DFT results

orthorhombic Bi3As (space group Pmm2, #25) by r2SCAN+rVV10 => permittivity at 633 nm (ε1) -7.5, permittivity at 633 nm (ε2) 42
hexagonal In3PdRhTi3 (space group P-6, #174) by r2SCAN => electrons per atom (filled shells, Ti 3d) 2.8, band centre from the Fermi level (filled shells, Ti 3d) -2.00 eV, electrons per atom (filled shells, Rh 4d) 8.3, band centre from the Fermi level (filled shells, Rh 4d) -3.51 eV, electrons per atom (filled shells, Pd 4d) 9.2, band centre from the Fermi level (filled shells, Pd 4d) -3.83 eV
LaGaGe2 (space group P-3m1) by r2SCAN => wavelength (dip in reflectance) 530 nm, reflectance (dip in reflectance) 46 %
rhombohedral Au2Pd6BP (space group R-3, #148) by r2SCAN => elastic constant (C15) 16.8 GPa